formula, symmetry, functional, remark, result
C₁₀H₇NO₂, #2, r²SCAN + spin-orbit coupling, -, spin splitting of the valence band 0.00 meV; spin-splitting coefficient α_VB 0.00 eV Å; SOC-induced conduction-band spin splitting 0.00 meV; spin-splitting parameter α of the conduction band 0.00 eV Å
YNi6P4, P-6m2, r²SCAN, -, per-atom electron population of the occupied Y(4d) states 2.5; occupied Y 4d band centre relative to E_F -4.09 eV; per-atom electron population of the occupied Ni(3d) states 8.9; occupied Ni 3d band centre relative to E_F -2.65 eV; per-atom electron population of the occupied P(3p) states 3.8; occupied P 3p band centre relative to E_F -5.44 eV
K₂SrSnCl₆, #146, r²SCAN+rVV10, -, centre of gravity of the occupied Cl 3p states with respect to the top of the valence band -2.23 eV
Eu₂ClF₃, #115, r²SCAN, -, magnetization M 2.33 μB/atom
TmCuS₂, #62, r²SCAN, -, G-modulus 36.3 GPa; modulus of elasticity in tension 94.9 GPa; ν 0.31; mass per unit volume 6.17 g/cm3; modulus of hydrostatic compression 81.1 GPa; universal anisotropy index (5G_V/G_R + K_V/K_R − 6) 0.25
TaNiRhIr, Pmmm, r²SCAN, -, V_zz(Ta) 5.37 ×10²¹ V/m²; electric field gradient asymmetry η at the tantalum nucleus 0.81; size of the Ta NMR quadrupolar coupling C_Q 412 MHz; highest Ta NQR frequency 82.0 MHz; V_zz(Ni) -0.50 ×10²¹ V/m²; electric field gradient asymmetry η at the nickel nucleus 0.67
CaAu, #63, r²SCAN, -, calculated band-gap energy (incl. SOC) 0.00 eV
PrOI, #129, HSE, 4f levels left out, calculated lowest direct bandgap 4.73 eV; calculated band-gap energy (incl. SOC) 4.33 eV; calculated minimum vertical band gap in the presence of SOC 4.40 eV
NaICl4, C2/c, HSE, -, calculated bandgap 3.38 eV
Ca3BiN, P63/mmc, HSE, -, calculated bandgap 0.93 eV
C₅H₅CuN₄, #29, r²SCAN+rVV10, -, calculated bandgap 1.85 eV
K2Dy4Cu4Se9, C2/m, r²SCAN, -, ΔE(VB1–VB2) 0.04 eV